First-principles data

With r2SCAN+rVV10, we obtain for a freestanding HfO₂ membrane with (111) faces and 6 cation layers, derived from the polar oIII polymorph (Pca2_1) (c as the polar axis, 1×2 supercell of area 90 Å², positive and negative faces capped with 2 OH⁻ and 2 H⁺ respectively, 1 Hf replaced by Si in the cation layer nearest the negative face) (remark: not checked against measurements) a mean effective coordination number (ECoN) of Si of 4.0, an average bond length d_avg at the Si site of 1.652 angstrom, an average Bader charge on the silicon atoms of 3.19 e and an average change in bond vectors far from the dopants of 0.00 angstrom. With r2SCAN+rVV10, we obtain for a free-standing (010) film of 6 cation layers cut from polar orthorhombic (Pca21) Hf0.5Zr0.5O2 (polar axis c, Hf and Zr in alternate planes, 2×1 cell, bare, doped with 1 Si for Hf per 53 Å² cell, dopants in the middle layers) (remark: not checked against measurements) a mean effective coordination number (ECoN) of Si of 4.9, an average bond length d_avg at the Si site of 1.740 angstrom, an average Bader charge on the silicon atoms of 3.21 e and an average change in bond vectors far from the dopants of 0.15 angstrom.